Task: estimate the DFT (r2SCAN) result for alpha-quartz silicon dioxide (P3_121, trigonal) (remark: doubtful).
Answer: hole mass (harmonic mean over directions) 3.288 m_e

Task: estimate the MACE-MPA-0 (machine-learned potential) result for Ru2GeSi (P2_1/m, monoclinic).
Answer: formation energy -0.4 eV per atom

Task: estimate the HSE06@PBE result for MgZnO2 (Cm).
Answer: calculated band gap 3.7 eV
Experiment gives Mg0.5Zn0.5O (alloy) a band gap of 4.5 eV (film, metastable solid solution).

Task: estimate the DFT (r2SCAN) result for HgCdSeTe (Pmm2) (-4.5% biaxial strain in the (010) plane, other dimensions held).
Answer: mean distance to the nearest neighbour 2.645 Å, shortest distance from Cd to its first shell of neighbours 2.605 Å and longest distance from Cd to its first shell of neighbours 2.739 Å

Task: estimate the DFT-LDA result for NiAs-type chromium antimonide (P6_3/mmc, hexagonal) (ferromagnetic configuration).
Answer: density of states within about 0.4 eV of the Fermi level 0.664 states/eV per atom, spin polarisation near the Fermi level 29.88 % and largest spin moment on one atom 2.548 μB
As measured, CrSb (P63/mmc) has an ordered moment of 2.84 μB (for Cr, 290 K).

Task: estimate the HSE06@PBE result for zinc(II) selenide (+3% (111) biaxial strain).
Answer: calculated smallest direct gap 1.752 eV
In the lab, unstrained ZnSe (F-43m) shows a band gap of 2.8 eV (0 K).

Q: What does DFT (PBE) give for gallium tantalate (I4_1/amd, tetragonal)?
A: The formation energy is -2.3 eV per atom.

Q: What does MACE-MPA-0 (machine-learned potential) give for MgNiO2 (Fd-3m, cubic)?
A: The lowest optical phonon at the zone centre (negative if imaginary) is 175.7 cm⁻¹.

Task: estimate the DFT (PBE) result for CuPt-ordered GaAlAs2 (R3m).
Answer: electron effective mass 0.05 electron masses

Task: estimate the DFT (PBE) result for In2AlN3 (Cmc2_1, orthorhombic) (-2.4% (100) biaxial strain, out-of-plane dimension fixed).
Answer: calculated smallest direct gap 1.109 eV

Q: What does PW91 give for ZrSiC2 (P3m1, trigonal) (remark: doubtful)?
A: The electron effective mass is 0.52 electron masses.

Q: What does DFT (PBE) give for RuSi2 (I4/mmm, tetragonal)?
A: The volume is 13 Å³ per atom.

Task: estimate the DFT (r2SCAN) result for NiV2 (Fm-3m).
Answer: volume 14 Å³ per atom

Q: What does DFT (r2SCAN) give for TiNbN2 (I4_1/amd, tetragonal)?
A: The formation energy is -1.5 eV per atom.

Task: estimate the SevenNet-l3i5 (machine-learned potential) result for LaB12Si (P4/mmm, tetragonal).
Answer: volume 10 Å³ per atom

Q: What does DFT (PBEsol) give for Ta4CN (P312, trigonal) (-1.6% (11-20) biaxial strain)?
A: The lattice constant a is 5.270 Å, the lattice constant c is 9.667 Å, the density is 15.83 g/cm³, the mean distance to the nearest neighbour is 2.134 Å, the shortest distance from Ta to its first shell of neighbours is 2.132 Å and the longest distance from Ta to its first shell of neighbours is 2.173 Å.

Task: estimate the DFT (r2SCAN) result for Mn4O3F9 (C2).
Answer: magnetic moment 0.8 μB per atom

Q: What does SCAN give for L12 Ni3Fe (Pm-3m)?
A: The magnetic moment is 1.3 μB per atom.
Measurements on Ni3Fe (Pm-3m) find a saturation moment per atom of 1.2 μB (Cu3Au type, 0 K, ordered state).

Task: estimate the DFT (PBEsol) result for TiTaVSi6 (P2).
Answer: formation energy -0.6 eV per atom

Q: What does DFT (PBE) give for Sc3InN4 (Pmmm, orthorhombic)?
A: The calculated band gap is 0.7 eV.

Task: estimate the r2SCAN+D3(BJ) result for H4ScNF4 (I4/mcm, tetragonal) (under 4 GPa).
Answer: lattice constant a 5.345 Å, lattice constant c 12.88 Å, density 2.509 g/cm³, mean distance to the nearest neighbour 1.500 Å, shortest distance from Sc to its first shell of neighbours 1.966 Å and longest distance from Sc to its first shell of neighbours 1.996 Å

Task: estimate the GFN1-xTB (tight binding) result for In2PAs (P-4m2).
Answer: lowest optical phonon at the zone centre (negative if imaginary) 33.28 cm⁻¹

Task: estimate the PET-OMat-S+D3(BJ) (machine-learned potential) result for SrAlGeH (P3m1).
Answer: elastic constant C44 46.99 GPa, Poisson's ratio (Hill average) 0.173, longitudinal speed of sound in a polycrystal 5.175 km/s, transverse speed of sound in a polycrystal 3.255 km/s and elastic Debye temperature 401.5 K

Q: What does PET-OMat-S (machine-learned potential) give for SnGe2Si3N8 (Pm)?
A: The elastic Debye temperature is 603.9 K.